Simulation summary

Formula & Case & Method & Remark & Result \\
\hline
a-GaZnO (Ga:Zn = 1:2) & O vacancy holding one H (charge 0; as H on metal; the missing O was bonded to 2 Ga and 1 Zn; nearest metals Zn at 1.7 Å, Ga at 2.1 Å, Ga at 2.1 Å, Ga at 3.4 Å and Zn at 3.4 Å) & LAK on r2SCAN geometries & not checked against measurements; a learned potential made the glass; it may ionize in a larger cell; this form is never the stable one in HSE06 & standard deviation of the whole ESR pattern from In, Ga and H hyperfine splittings 135.9 mT; standard deviation of the whole ESR pattern from In, Ga and H hyperfine splittings (without the nucleus that adds most) 14.8 mT; participation ratio of the spin (as a share of a cell of about 160 atoms) 0.035 \\
a-In–Ga–Zn–O with cation ratio In:Ga:Zn = 1:4:1 & O vacancy holding one H (charge 0; as H on metal; the missing O was bonded to 3 Ga and 1 Zn; nearest metals Ga at 1.7 Å, Ga at 1.9 Å, Ga at 2.5 Å, Zn at 2.7 Å and Ga at 3.6 Å) & DFT (r2SCAN) & not checked against measurements; a learned potential made the glass; it may ionize in a larger cell; this form is never the stable one in HSE06 & standard deviation of the whole ESR pattern from In, Ga and H hyperfine splittings 642.4 mT; standard deviation of the whole ESR pattern from In, Ga and H hyperfine splittings (without the nucleus that adds most) 28.5 mT; participation ratio of the spin (as a share of a cell of about 170 atoms) 0.034 \\
a-InGaO (In:Ga = 1:2) & O vacancy with one H 3.7 Å away (charge 0; as H on metal; the missing O was bonded to 3 Ga; the metals nearest to the vacant site are Ga at 1.7 Å, In at 2.2 Å, In at 2.3 Å, In at 3.0 Å and Ga at 3.4 Å) & DFT (r2SCAN) & not checked against measurements; a learned potential made the glass; this form is never the stable one in HSE06 & standard deviation of the whole ESR pattern from In, Ga and H hyperfine splittings 91.1 mT; standard deviation of the whole ESR pattern from In, Ga and H hyperfine splittings (without the nucleus that adds most) 44.4 mT; participation ratio of the spin (as a share of a cell of about 180 atoms) 0.041 \\
a-GaZnO (Ga:Zn = 2:1) & O vacancy (charge +1; the missing O was bonded to 2 Ga and 1 Zn; nearest metals Ga at 1.7 Å, Zn at 2.3 Å, Ga at 3.1 Å, Ga at 3.3 Å and Ga at 3.4 Å) & LAK on r2SCAN geometries & not checked against measurements; a learned potential made the glass; it may ionize in a larger cell; this form is never the stable one in HSE06 & standard deviation of the whole ESR pattern from In, Ga and H hyperfine splittings 118.4 mT; standard deviation of the whole ESR pattern from In, Ga and H hyperfine splittings (without the nucleus that adds most) 4.0 mT; participation ratio of the spin (as a share of a cell of about 170 atoms) 0.029 \\
amorphous In-Ga-Zn oxide (In:Ga:Zn = 1:3:6) & O vacancy holding one H (charge 0; as H on metal; the missing O was bonded to 2 Ga and 2 Zn; nearest metals Ga at 1.8 Å, Ga at 2.1 Å, Zn at 2.5 Å, Zn at 2.9 Å and Zn at 2.9 Å) & DFT (r2SCAN) & not checked against measurements; a learned potential made the glass; this form is never the stable one in HSE06 & standard deviation of the whole ESR pattern from In, Ga and H hyperfine splittings 76.4 mT; standard deviation of the whole ESR pattern from In, Ga and H hyperfine splittings (without the nucleus that adds most) 48.2 mT; participation ratio of the spin (as a share of a cell of about 150 atoms) 0.060 \\
amorphous In-Ga-Zn oxide (In:Ga:Zn = 2:3:1) & O vacancy with one H 3.4 Å away (charge 0; as H on metal; the missing O was bonded to 2 In and 2 Ga; the metals nearest to the vacant site are In at 2.2 Å, In at 2.3 Å, Zn at 2.4 Å, In at 2.7 Å and Ga at 3.2 Å) & LAK on r2SCAN geometries & not checked against measurements; a learned potential made the glass; this form is never the stable one in HSE06 & standard deviation of the whole ESR pattern from In, Ga and H hyperfine splittings 297.8 mT; standard deviation of the whole ESR pattern from In, Ga and H hyperfine splittings (without the nucleus that adds most) 139.2 mT; participation ratio of the spin (as a share of a cell of about 170 atoms) 0.061 \\
amorphous In-Ga oxide (In:Ga = 1:1) & O vacancy (charge +1) & HSE06 on r2SCAN geometries & not checked against measurements; a learned potential made the glass; such forms are almost never the stable ones; some sites may ionize in a larger cell; some sites aren't minima in HSE06 & standard deviation of the whole ESR pattern from In, Ga and H hyperfine splittings (mean over 27 sites) 231.3 mT; standard deviation of the whole ESR pattern from In, Ga and H hyperfine splittings (lowest of 27 sites) 48.1 mT; standard deviation of the whole ESR pattern from In, Ga and H hyperfine splittings (highest of 27 sites) 819.3 mT; scatter (1σ) of the standard deviation of the whole ESR pattern from In, Ga and H hyperfine splittings (over 27 sites) 205.8 mT \\
a-In–Ga–Zn–O with cation ratio In:Ga:Zn = 1:1:4 & O vacancy with one H 2.2 Å away (charge 0; as H on metal; the missing O was bonded to 4 Zn; the metals nearest to the vacant site are Zn at 1.5 Å, Zn at 2.3 Å, Zn at 2.9 Å, Zn at 3.1 Å and Zn at 3.2 Å) & DFT (r2SCAN) & not checked against measurements; a learned potential made the glass; it may ionize in a larger cell; this form is never the stable one in HSE06 & standard deviation of the whole ESR pattern from In, Ga and H hyperfine splittings 8.3 mT; standard deviation of the whole ESR pattern from In, Ga and H hyperfine splittings (without the nucleus that adds most) 7.2 mT; participation ratio of the spin (as a share of a cell of about 160 atoms) 0.053 \\
amorphous Ga2O3 & O vacancy with one H 3.0 Å away (charge 0; as H on metal; the missing O was bonded to 3 Ga; the metals nearest to the vacant site are Ga at 1.2 Å, Ga at 1.8 Å, Ga at 2.5 Å, Ga at 3.1 Å and Ga at 3.2 Å) & LAK on r2SCAN geometries & not checked against measurements; a learned potential made the glass; this form is never the stable one in HSE06 & standard deviation of the whole ESR pattern from In, Ga and H hyperfine splittings 97.0 mT; standard deviation of the whole ESR pattern from In, Ga and H hyperfine splittings (without the nucleus that adds most) 14.5 mT; participation ratio of the spin (as a share of a cell of about 180 atoms) 0.034 \\
amorphous InGaZnO4 (cooled at 270 K/ps) & O vacancy holding one H (charge 0; as H on metal; the missing O was bonded to 1 In and 3 Zn; nearest metals Zn at 1.9 Å, Zn at 2.1 Å, Zn at 2.3 Å, In at 2.5 Å and Ga at 3.7 Å) & HSE06 on r2SCAN geometries & not checked against measurements; a learned potential made the glass; the structure isn't a minimum in HSE06; this form is never the stable one in HSE06 & standard deviation of the whole ESR pattern from In, Ga and H hyperfine splittings 563.4 mT; standard deviation of the whole ESR pattern from In, Ga and H hyperfine splittings (without the nucleus that adds most) 29.2 mT; participation ratio of the spin (as a share of a cell of about 170 atoms) 0.028 \\